In₅GaAs₆ (C222) was studied in r²SCAN, where its formation energy from the elements equals -0.4 eV/atom.
Within PBEsol, Cd₂Zn₅Se₇ (R3m) is found to have a formation energy from the elements of -0.6 eV/atom.
Within HSE12s, BaMg₂Ag₂ (I4/mmm) is found to have a volume of 28 A^3/atom.
Ti₂TaSi₆ (C222) was studied in r²SCAN, where its volume equals 14 A^3/atom.
Within vdW-DF-cx, CaAuGe (P6₃/mmc) (lattice parameters set to CaPtGe values) is found to have a calculated bandgap of 0.0 eV.
Within BEEF-vdW, CdSnTeO₆ (P312) is found to have an effective mass of electrons of 0.24 m₀.
ScAgSSe (R3m) was studied in PBEsol, where its volume equals 21 A^3/atom.
Ta₂Mo (P4/nmm) was studied in PBEsol+DMFT, where its largest long-lived d-shell local moment in the paramagnetic state equals 0.046 Bohr magnetons, its largest instantaneous d-electron local moment equals 1.743 Bohr magnetons and its QP mass enhancement equals 1.024.
Within PBEsol on HSE06 bands with spin–orbit coupling, NaSnN (P6₃mc) (remark: doubtful) is found to have an electron mobility in the ab plane at room temperature of 610.5 cm² V⁻¹ s⁻¹.
TiRuPtAl (P4mm) was studied in r²SCAN, where its second-order elastic constant C13 equals 139.0 GPa, its second-order elastic constant C33 equals 407.4 GPa, its second-order elastic constant C44 equals 93.11 GPa, its Hill-averaged Poisson ratio equals 0.316, its isotropic aggregate V_P equals 5.646 km s⁻¹ and its polycrystalline transverse sound velocity equals 2.927 km s⁻¹.
Within PBEsol, TiNb4CN4 (P3m1) is found to have a lowest zone-center optical phonon frequency (negative if imaginary) of 96.17 1/cm, a basal-plane ρ_e-ph at room temperature of 22.74 μΩ cm, a phonon-limited resistivity along the c axis at room temperature of 299.6 μΩ cm, an EPC constant λ of 0.345 and an electronic mean free path at room temperature of 5.424 nm.
Within PET-OMAD-S (machine-learned potential), InAl₂P₂Sb (P3m1) is found to have a formation energy from the elements of -0.3 eV/atom.
Within r2SCAN+SOC, KTlH2F4 (I422) is found to have an effective mass of electrons of 1.25 m₀.
brannerite-type CuV₂O₆ (C2/m) was studied in PBEsol (remark: doubtful: the cells may differ in a second way, such as a distortion that only some of them made, so their differences needn't come from the stated change), where its volume equals 11 A^3/atom.
Measurements on unstrained Cu0.8Ni0.2 (alloy) find a band gap of 0 eV (metallic, no gap). Within HSE03, NiCu₄ (I4/m) (biaxially strained by +1.2% in the (001) plane) is found to have a calculated bandgap of 0.0 eV.
LiAlGe (F-43m) was studied in PBEsol, where its formation energy from the elements equals -0.3 eV/atom.
Within LDA, InGaAl₂Sb₄ (P-4m2) (remark: doubtful: it includes the strain energy of another functional's geometry) is found to have a formation energy from the elements of -0.1 eV/atom.
YNiZn₄ (R3m) (lattice parameters set to YPdZn₄ values) was studied in PBEsol (remark: without LO-TO splitting), where its highest phonon wavenumber at q = 0 (without LO–TO splitting) equals 254 1/cm.
Within PBEsol, AuSn₂ (Pnnm) (biaxially strained by +3% in the (010) plane) is found to have an electronic density of states near the Fermi level (within about 0.2 eV) of 0.453 states/eV per atom, a strain energy per atom of 7.519 meV atom⁻¹ and a mean in-plane stress (negative in compression) of 0.554 GPa.
Within rev-vdW-DF2, ScGe2SbSe5 (P3m1) is found to have a volume of 25 A^3/atom.
Within MACE-MPA-0 (machine-learned potential), NbRu₂Ni (P4/mmm) is found to have a compression modulus of 257 GPa.
CsRbZnS (F-43m) was studied in WC, where its formation energy from the elements equals -0.5 eV/atom.
Within WC, Hf₆W₃PdAu₂ (Cmmm) (remark: doubtful: it includes the strain energy of another functional's geometry) is found to have a mixing energy relative to Hf₂WPd and Hf₂WAu in the P4/mmm structure of 4.068 meV atom⁻¹.
Within r²SCAN, TiRh₇ (Fm-3m) (remark: without LO-TO splitting) is found to have a highest phonon wavenumber at q = 0 (without LO–TO splitting) of 261 1/cm.